[DFT (PBEsol)] GeNbTi (No. 189), (10-10) face, 5.9 Å film: surface energy = 2.6 J/m2
[DFT (r2SCAN)] Mo3N4Ti5 (No. 25), Nb-for-Mo substitution (Nb(Mo)) (site 1 of 3), 1 in 6: substitution energy = -0.8 eV
[SevenNet-l3i5 (machine-learned potential)] AlGa3Ge4O14 (No. 1): shear modulus (Hill average) = 50.88 GPa, Young's modulus (Hill average) = 129.7 GPa, highest zone-centre vibration of the computed cell = 907.7 cm⁻¹, energy of mixing from Al2Ge2O7 and Ga2Ge2O7 in the C2/c structure = 1.322 meV/atom, Poisson's ratio (Hill average) = 0.274, longitudinal speed of sound in a polycrystal = 5.982 km/s
[DFT (r2SCAN)] AuPtTi (No. 107), (1 1 0) face, 4.7 Å film: calculated band gap = 0.0 eV